Calculated properties

With DFT (r2SCAN), we obtain for monoclinic Cd2CuInSe4 [Cm, No. 8] a Cd–neighbour distance averaged over the 4 closest atoms of 2.642 Å.
Calculations on monoclinic Cd3PbSe6Zn2 [Cm, No. 8] with DFT (r2SCAN) yield a Cd–neighbour distance averaged over the 4 closest atoms of 2.666 Å.
With DFT (r2SCAN), we obtain for MgCd3S3Se [Cm] a Cd–neighbour distance averaged over the 4 closest atoms of 2.569 Å and a Mg–neighbour distance averaged over the 4 closest atoms of 2.500 Å.
Calculations on monoclinic BeCd3Te4 [Cm, No. 8] with DFT (r2SCAN) yield a Cd–neighbour distance averaged over the 4 closest atoms of 2.819 Å and a Be–neighbour distance averaged over the 4 closest atoms of 2.551 Å.